Calculated properties

Task: estimate the optB88-vdW result for Ta in Im-3m.
Answer: density of states within about 0.4 eV of the Fermi level 1.326 states/eV per atom

Task: estimate the PBEsol result for the Zn_Al defect (next to 6 Al, 3 Ta and 3 Ti) in Ti₅TaAl₂C₄ in No. 156 (25% Zn doping).
Answer: density of states within about 0.4 eV of the Fermi level 0.349 states/eV per atom

Q: What does r²SCAN give for HfTaV4 in R-3m (remark: doubtful)?
A: The density of states within about 0.4 eV of the Fermi level is 1.438 states/eV per atom.

Q: What does PBEsol give for VSSe in No. 156?
A: The density of states within about 0.4 eV of the Fermi level is 0.600 states/eV per atom, the spin polarisation near the Fermi level is -10.88 % and the largest spin moment on one atom is 0.624 μB.

Task: estimate the vdW-DF2 result for fcc elemental magnesium.
Answer: density of states within about 0.4 eV of the Fermi level 0.459 states/eV per atom

Task: estimate the r²SCAN result for LaYNi2C4 in Pmm2.
Answer: density of states within about 0.4 eV of the Fermi level 0.342 states/eV per atom

Task: estimate the PBE result for the Sn_Nb defect (site 2 of 2) in TaNbN in No. 8 (16.7% Sn doping).
Answer: density of states within about 0.4 eV of the Fermi level 0.389 states/eV per atom

Q: What does PBEsol give for a tungsten mononitride(101̄0) slab in No. 194 (thickness t = 7.3 Å)?
A: The density of states within about 0.4 eV of the Fermi level is 0.435 states/eV per atom.

Q: What does PBE+D3(BJ) give for Mo substituting for W in WSnS2Se2 in P3m1 (1 in 4)?
A: The density of states within about 0.4 eV of the Fermi level is 0.234 states/eV per atom.

Task: estimate the PBEsol result for the neutral Cᵢ defect in W₂MoN₃ in No. 187 (supercell size: 24 atoms).
Answer: density of states within about 0.4 eV of the Fermi level 0.373 states/eV per atom

Q: What does PBEsol give for 2H-tantalum disulphide (remark: doubtful)?
A: The density of states within about 0.4 eV of the Fermi level is 0.621 states/eV per atom.

Task: estimate the LDA result for Ga substituting for Sn in SnGe in R-3m (1 in 14).
Answer: density of states within about 0.4 eV of the Fermi level 0.205 states/eV per atom

Q: What does r²SCAN give for alpha-AuSe in C2/m?
A: The density of states within about 0.4 eV of the Fermi level is 0.123 states/eV per atom.

Task: estimate the PBE result for the neutral V_Hf defect (next to 4 C and 2 N) in Hf₄C₃N in No. 221 (supercell size: 32 atoms).
Answer: density of states within about 0.4 eV of the Fermi level 0.183 states/eV per atom

Q: What does PBE give for a neutral Sn vacancy in Si4Ge3Sn in P3m1 (32-atom cell)?
A: The density of states within about 0.4 eV of the Fermi level is 0.219 states/eV per atom.

Task: estimate the PBE result for bcc elemental iron in No. 229.
Answer: density of states within about 0.4 eV of the Fermi level 0.921 states/eV per atom, spin polarisation near the Fermi level 27.69 % and largest spin moment on one atom 2.277 μB
Measurements on it find an ordered moment of 2.2 μB (bcc, for Fe, 0 K, neutron diffraction).

Q: What does r²SCAN give for the Bi_Sn defect in Ti₂HgSn in No. 47 (25% Bi doping)?
A: The density of states within about 0.4 eV of the Fermi level is 0.725 states/eV per atom.

Task: estimate the PBEsol result for the neutral V_Sr defect in Ba₃Sr in No. 225 (supercell size: 32 atoms).
Answer: density of states within about 0.4 eV of the Fermi level 1.532 states/eV per atom

Task: estimate the LDA result for the (001) surface of beta-tin Si in I41/amd (5.3 Å film).
Answer: density of states within about 0.4 eV of the Fermi level 0.386 states/eV per atom

Q: What does PBEsol give for VMoN2 in P-3m1?
A: The density of states within about 0.4 eV of the Fermi level is 0.446 states/eV per atom.

Task: estimate the PBE result for SnSi3 in C2.
Answer: density of states within about 0.4 eV of the Fermi level 0.212 states/eV per atom

Q: What does WC give for ZrTa₂C₃ in No. 164?
A: The density of states within about 0.4 eV of the Fermi level is 0.292 states/eV per atom.

Task: estimate the LDA result for the neutral Ge_W defect in W₂MoGeSi₅ in No. 42 (supercell size: 27 atoms).
Answer: density of states within about 0.4 eV of the Fermi level 0.247 states/eV per atom

Task: estimate the r²SCAN result for NiMoP₂ in No. 194.
Answer: density of states within about 0.4 eV of the Fermi level 0.303 states/eV per atom